Simulation summary

1. amorphous SiO2 with 4.1 OH/nm², reaction O-H* + Ru(acac)3 → O-Ru(acac)2* + Hacac (Ru(acac)3 = tris(acetylacetonato)ruthenium) at a full inhibitor layer of bis(dimethylamino)dimethylsilane (bound by SiMe2(NMe2)2 + H* → SiC4H12N* + C2H7N; 2.1 per nm²), less one molecule per cell,, 1.45 nm² supercell, gas pressure 10 Pa: transition-state theory on r2SCAN+rVV10 (remark: not checked against measurements; one patch of a glass that a learned potential made; the reference layer relaxed to a lower form; the slab has a lower form; with estimated vibrations) log10 of the site-normalized net reaction rate in s⁻¹ at 150 °C, with competing channels neglected -7.3, log10 of the site-normalized net reaction rate in s⁻¹ at 250 °C, with competing channels neglected -6.6
2. amorphous HfO2 with 6.7 OH per nm², reaction O-H* + Hf(OiPr)4 → O-Hf(OiPr)3* + iPrOH (Hf(OiPr)4 = tetraisopropoxohafnium) at a full inhibitor layer of aniline (bound by aniline + OH* → C6H6N* + H2O; 4.2 per nm²), less one molecule per cell,, 1.19 nm² cell: rev-vdW-DF2//r2SCAN+rVV10 (remark: not checked against measurements; a surface atom is drawn up, over an unknown barrier; one patch of a glass that a learned potential made) reaction energy from the separated reactants to the adsorbed products -0.34 eV, ΔE_rxn (separated reactants → separated products) 0.32 eV
3. bare W(110) surface, reaction MoCl5 → MoCl4* + Cl* at a full inhibitor layer of pinacolborane (bound by HBpin → BC6H12O2* + ½ H2; 2.7 per nm²), less one molecule per cell,, lateral cell area: 1.48 nm²: r2SCAN+rVV10 (remark: not checked against measurements; other bonds change too) reaction energy from the separated reactants to the adsorbed products -7.69 eV
4. bare TiN(100), reaction Mo(CO)6 → Mo(CO)5* + CO* at a full inhibitor layer of iodoethane (bound by EtI → C2H5* + I*; 1.7 per nm²), less one molecule per cell,, 1.78 nm² cell: rev-vdW-DF2//r2SCAN+rVV10 (remark: not checked against measurements; its electronic state is in doubt) reaction energy from the separated reactants to the adsorbed products -0.79 eV